Simulation summary

With DFT-PBE, we obtain for rhombohedral TiFe3O6 (R3, No. 146) (+2% biaxial strain in the (0001) plane) a lattice constant a of 5.164 angstrom, a unit-cell parameter c of 13.76 angstrom, a calculated density of 4.884 g/cm3, an average nearest-neighbour interatomic distance of 1.952 angstrom, a shortest bond length from Fe to its first coordination sphere of 1.962 angstrom and a maximum first-shell bond length around iron of 2.203 angstrom. With DFT-PBE, we obtain for trigonal LaYO3 (P3m1, No. 156) (+1.2% biaxial strain in the (0001) plane) a lattice constant a of 3.858 angstrom, a unit-cell parameter c of 5.966 angstrom, a calculated density of 5.956 g/cm3, an average nearest-neighbour interatomic distance of 2.335 angstrom, a shortest bond length from Y to its first coordination sphere of 2.213 angstrom and a maximum first-shell bond length around yttrium of 2.266 angstrom. With DFT-PBE, we obtain for cubic InN a lattice constant a of 5.052 angstrom, a calculated density of 6.637 g/cm3, an average nearest-neighbour interatomic distance of 2.187 angstrom, a shortest bond length from N to its first coordination sphere of 2.187 angstrom and a maximum first-shell bond length around nitrogen of 2.187 angstrom. Experiment gives it a = 4.98 Å (3C, 298 K) and a density of 6.97 g/cm³ (cubic, X-ray). Calculations on SnSi4Ge5 (Cm) (+0.75% uniaxial strain along [010]) with DFT-PBEsol yield a lattice constant a of 13.21 angstrom, a b-axis length of 4.025 angstrom, a unit-cell parameter c of 9.765 angstrom, a calculated density of 4.368 g/cm3, an average nearest-neighbour interatomic distance of 2.416 angstrom and a shortest bond length from Sn to its first coordination sphere of 2.583 angstrom. Calculations on rhombohedral Co3NiSi8 (R-3m, No. 166) (-2% biaxial strain in the (10-10) plane) with DFT-PBE yield a lattice constant a of 3.828 angstrom, a unit-cell parameter c of 36.51 angstrom, a calculated density of 5.046 g/cm3, an average nearest-neighbour interatomic distance of 2.279 angstrom, a shortest bond length from Co to its first coordination sphere of 2.252 angstrom and a maximum first-shell bond length around cobalt of 2.338 angstrom. With DFT-PBE, we obtain for orthorhombic Nb2ZrO6 (Immm, No. 71) (-2.25% biaxial strain in the (001) plane) a lattice constant a of 3.488 angstrom, a b-axis length of 4.899 angstrom, a unit-cell parameter c of 10.90 angstrom, a calculated density of 6.652 g/cm3, an average nearest-neighbour interatomic distance of 2.140 angstrom and a shortest bond length from O to its first coordination sphere of 2.131 angstrom. Calculations on monoclinic MgCd3Zn4O8 (Pm, No. 6) (+2.25% uniaxial strain along [001]) with DFT-PBEsol yield a lattice constant a of 5.771 angstrom, a b-axis length of 3.321 angstrom, a unit-cell parameter c of 11.24 angstrom, a calculated density of 5.791 g/cm3, an average nearest-neighbour interatomic distance of 2.020 angstrom and a shortest bond length from O to its first coordination sphere of 1.948 angstrom. With DFT (r2SCAN), we obtain for InAl4Sb5 (R3m) (at 2 GPa) a lattice constant a of 4.375 angstrom, a unit-cell parameter c of 53.52 angstrom, a calculated density of 4.669 g/cm3, an average nearest-neighbour interatomic distance of 2.656 angstrom, a shortest bond length from In to its first coordination sphere of 2.743 angstrom and a maximum first-shell bond length around indium of 2.792 angstrom. With DFT-PBEsol, we obtain for tetragonal Ge2SiN4 (I-42d, No. 122) (-1% biaxial strain in the (001) plane) a lattice constant a of 6.668 angstrom, a unit-cell parameter c of 6.690 angstrom, a calculated density of 5.123 g/cm3, an average nearest-neighbour interatomic distance of 1.770 angstrom, a shortest bond length from Ge to its first coordination sphere of 1.843 angstrom and a maximum first-shell bond length around germanium of 1.846 angstrom. Calculations on orthorhombic NaFeTlO3 (Fddd, No. 70) with PBE+U yield a lattice constant a of 7.057 angstrom, a b-axis length of 9.058 angstrom and a unit-cell parameter c of 19.36 angstrom. With PBE+U, we obtain for Ba4EuHf4S13 (I4/mmm) a lattice constant a of 4.986 angstrom and a unit-cell parameter c of 45.52 angstrom. Calculations on cubic YFe4Co3O12 (Im-3, No. 204) with PBE+U yield a lattice constant a of 7.455 angstrom. Calculations on triclinic H2TeO3 (P1, No. 1) (at 5 GPa) with DFT-PBEsol (remark: doubtful) yield a lattice constant a of 4.134 angstrom, a b-axis length of 4.999 angstrom, a unit-cell parameter c of 5.691 angstrom, a shortest bond length from H to its first coordination sphere of 1.020 angstrom and a maximum first-shell bond length around hydrogen of 1.096 angstrom. With PBE+U, we obtain for tetragonal Tl2MnSiO5 (P4/nmm, No. 129) a lattice constant a of 6.933 angstrom and a unit-cell parameter c of 5.464 angstrom. With DFT (r2SCAN), we obtain for orthorhombic NaLiSb2Se4 (Pmm2, No. 25) (+2% uniaxial strain along [001]) a lattice constant a of 4.062 angstrom, a b-axis length of 5.689 angstrom, a unit-cell parameter c of 8.705 angstrom, a calculated density of 4.865 g/cm3, an average nearest-neighbour interatomic distance of 2.757 angstrom and a shortest bond length from Li to its first coordination sphere of 2.654 angstrom. Calculations on InGaAl2O6 (R3) (+2% biaxial strain in the (0001) plane) with DFT-PBE yield a lattice constant a of 5.185 angstrom, a unit-cell parameter c of 13.40 angstrom, a calculated density of 5.340 g/cm3, an average nearest-neighbour interatomic distance of 1.960 angstrom, a shortest bond length from In to its first coordination sphere of 2.121 angstrom and a maximum first-shell bond length around indium of 2.307 angstrom. Calculations on tetragonal Bi (P4/nmm, No. 129) (at 1.5 GPa) with DFT-PBE yield a lattice constant a of 4.569 angstrom, a unit-cell parameter c of 3.258 angstrom, a calculated density of 10.21 g/cm3, an average nearest-neighbour interatomic distance of 3.249 angstrom, a maximum first-shell bond length around bismuth of 3.258 angstrom and a (V − V0)/V0 of -3.517 %. In experiments on Bi (R-3m) at ambient pressure, the density is 9747 kg/m³ (293 K). With DFT (r2SCAN), we obtain for tetragonal Hf2ZrNbO8 (P-4m2, No. 115) a lattice constant a of 3.568 angstrom, a unit-cell parameter c of 10.30 angstrom, a calculated density of 8.470 g/cm3, an average nearest-neighbour interatomic distance of 2.053 angstrom, a shortest bond length from Zr to its first coordination sphere of 2.066 angstrom and a maximum first-shell bond length around zirconium of 2.066 angstrom. Calculations on IrCuAl2 (P63mc) (-2.4% uniaxial strain along [1-100]) with DFT-PBEsol yield a lattice constant a of 4.084 angstrom, a unit-cell parameter c of 7.804 angstrom, a calculated density of 8.992 g/cm3, an average nearest-neighbour interatomic distance of 2.471 angstrom, a shortest bond length from Cu to its first coordination sphere of 2.496 angstrom and a maximum first-shell bond length around copper of 2.753 angstrom. With DFT-PBEsol, we obtain for monoclinic Cr3SnO8 (C2/m, No. 12) (at 6 GPa) a lattice constant a of 8.782 angstrom, a b-axis length of 5.944 angstrom, a unit-cell parameter c of 4.489 angstrom, a calculated density of 5.706 g/cm3, an average nearest-neighbour interatomic distance of 1.885 angstrom and a shortest bond length from Sn to its first coordination sphere of 2.010 angstrom. With DFT-PBE, we obtain for rhombohedral Sc2InHf2N5 (R-3m, No. 166) (at 3 GPa) a lattice constant a of 3.218 angstrom, a unit-cell parameter c of 43.01 angstrom, a calculated density of 8.157 g/cm3, an average nearest-neighbour interatomic distance of 2.257 angstrom, a shortest bond length from Hf to its first coordination sphere of 2.098 angstrom and a maximum first-shell bond length around hafnium of 2.335 angstrom. With DFT-PBE, we obtain for orthorhombic RuFe (Cmmm, No. 65) (at 4 GPa) a lattice constant a of 2.835 angstrom, a b-axis length of 4.345 angstrom, a unit-cell parameter c of 4.208 angstrom, a calculated density of 10.05 g/cm3, an average nearest-neighbour interatomic distance of 2.537 angstrom and a shortest bond length from Fe to its first coordination sphere of 2.537 angstrom. With DFT-PBEsol, we obtain for monoclinic TaVO5 (P21/m, No. 11) a lattice constant a of 3.896 angstrom, a b-axis length of 3.717 angstrom, a unit-cell parameter c of 12.38 angstrom, a calculated density of 5.778 g/cm3, an average nearest-neighbour interatomic distance of 1.802 angstrom and an angle between the a and c axes of the conventional cell of 90.06 degrees. With DFT (LDA), we obtain for Pt3Fe (P4/mmm) a lattice constant a of 3.842 angstrom, a unit-cell parameter c of 3.806 angstrom, a calculated density of 18.95 g/cm3, an average nearest-neighbour interatomic distance of 2.704 angstrom, a shortest bond length from Fe to its first coordination sphere of 2.704 angstrom and a maximum first-shell bond length around iron of 2.716 angstrom. Experimentally, Pt3Fe (isoferroplatinum, Pm-3m) has a density of 18.42 g/cm³ (calculated from X-ray cell).